Calculated properties

At the PET-OMat-S (machine-learned potential) level, ordered Cs0.75K0.25H (space group Cmmm, #65) shows a Debye temperature ΘD from the average sound velocity of 165.2 K. According to HSE12s, L12 NiPt3 (space group Pm-3m, #221) (remark: doubtful) has an atomic volume of 14.4 Å^3/atom. At the B3PW91 level, HfSiO4 (space group I41/amd) (+0.5% uniaxial strain along [001]) shows a computed smallest valence-to-conduction band gap at the same k-point of 7.846 eV, a strain energy per atom of 0.284 meV per atom and a σ (uniaxial, tension positive) of 2.020 GPa. According to PBEsol+SOC, SrRhSb (space group P63/mmc, #194) (remark: doubtful: it includes the strain energy of another functional's geometry) has a formation enthalpy of -0.65 eV atom⁻¹. At the GGA-PBEsol level, MgBeCd4Se2Te4 (space group C2, #5) ([010] axis strained uniaxially by +1%) shows a lowest Γ-point phonon frequency excluding acoustic modes (imaginary reported as negative) of 34.42 1/cm. According to r²SCAN+D3(BJ), HfSnS2Se2 (space group P-3m1, #164) (-1.5% isotropic strain within the (0001) plane) has an atomic volume of 23.4 Å^3/atom. According to HSE, Cu10SnGe (space group C2/m) (at 1.5 GPa) has a computed energy band gap of 0.00 eV. At the SCAN level, PdSnSb (space group F-43m) shows a computed energy band gap of 0.00 eV. According to GGA-PBEsol, LaNi2 (space group Fd-3m, #227) (at the lattice parameters of LaRh2) has a lowest Γ-point phonon frequency excluding acoustic modes (imaginary reported as negative) of 74.12 1/cm. At the r²SCAN level, SrAg2Se2 (space group I4/mmm, #139) shows an onset energy of strong light absorption (abs. coeff. 10/μm) of 2.096 eV, a reflectance at 589 nm of 31.44 %, a n at 589 nm of 3.481, an optical constant k at λ = 589 nm of 0.478, a n at 193 nm of 2.178 and an optical constant k at λ = 193 nm of 1.971. At the LDA level, RbKH2Cl4 (space group I422, #97) shows an electron effective mass of 0.41 mₑ. At the r²SCAN level, WV3C4 (space group P-6m2) (on the lattice of WMo3C4) (remark: doubtful) shows a ρph(300 K) in the ab plane of 107.1 uOhm cm, a phonon-limited electrical resistivity ρc at 300 K of 129.7 uOhm cm, a λ of 1.475 and an electron mean free path λ (300 K) of 1.006 nm.